According to MACE-MPA-0+D3(BJ) (machine-learned potential), Bi2BrISe2 (No. 6) (+2.4% uniaxial strain parallel to [001]) (remark: without LO-TO splitting) has a top zone-centre optical mode of 174 1/cm.
At the HSE06 level, Fe2GeSiY (No. 107) (under biaxial strain of +1.5% in the (001) plane) (remark: doubtful: it relaxed to a cell whose proportions differ from the given one's by over 8%; without LO-TO splitting) shows a top zone-centre optical mode of 371 1/cm.
At the PET-OMAD-S (machine-learned potential) level, IrCuZn4Si2 (iridium copper zinc silicide) (No. 187) (remark: without LO-TO splitting) shows a top zone-centre optical mode of 400 1/cm.
According to PBEsol, NbTi2RuN4 (niobium titanium ruthenium nitride) (No. 156) (remark: without LO-TO splitting) has a top zone-centre optical mode of 601 1/cm.
At the GFN1-xTB (tight binding) level, AsGa5P4 (No. 44) (remark: without LO-TO splitting) shows a top zone-centre optical mode of 338 1/cm.
At the PBEsol level, quaternary Heusler CoMnNiSn (under biaxial strain of -1% in the (001) plane) (remark: without LO-TO splitting) shows a top zone-centre optical mode of 238 1/cm.
According to r2SCAN, the Ta-Rh-Zn compound TaRh2Zn (No. 139) (remark: without LO-TO splitting) has a top zone-centre optical mode of 217 1/cm.
At the PBEsol level, MgBePH (P3m1) (remark: without LO-TO splitting) shows a top zone-centre optical mode of 1500 1/cm.
According to PBEsol, Sr2BiSb2 (strontium bismuth antimonide) (No. 71) (remark: without LO-TO splitting) has a top zone-centre optical mode of 144 1/cm.
According to r2SCAN, high-temperature Ge3Ru2 (+3% (001) biaxial strain, out-of-plane dimension fixed) (remark: without LO-TO splitting) has a top zone-centre optical mode of 295 1/cm.
At the r2SCAN level, NbMoPd (P4/nmm) (remark: without LO-TO splitting) shows a top zone-centre optical mode of 266 1/cm.
According to PBEsol, LaLu2NO2 (No. 164) (remark: without LO-TO splitting) has a top zone-centre optical mode of 525 1/cm.